hydroxylated (001) face of monoclinic-phase HfO2 bearing 7.6 bridging OH groups per square nanometer, Cl atom (in Cl5Si2; bonded to Si; Cl-Si 2.23 Å) of the adsorbed product of the step O-H* + Si2Cl6 → O-Si(SiCl3)Cl2* + HCl (SiCl3 = trichlorosilyl), adsorbate coverage of 0.95 per nm²
functional: r2SCAN on r2SCAN+rVV10 geometries
remark: the product may have lower forms
ground-state QTAIM charge of Cl: -0.76 e
Bader charge of Cl with the core hole (hole charge included): -0.01 e
change in adsorbate Bader electron population from the ground state to the core-hole state (overestimates electron transfer): 0.16

bare monoclinic-phase ZrO2 (-111) substrate, Cl atom (bonded to Ta; Cl-Ta 2.32 Å) of intact adsorbed TaCl5, adsorbate coverage of 0.75 per nm²
functional: r2SCAN on r2SCAN+rVV10 geometries
ground-state QTAIM charge of Cl: -0.54 e
Bader charge of Cl with the core hole (hole charge included): 0.10 e
change in adsorbate Bader electron population from the ground state to the core-hole state (overestimates electron transfer): 0.25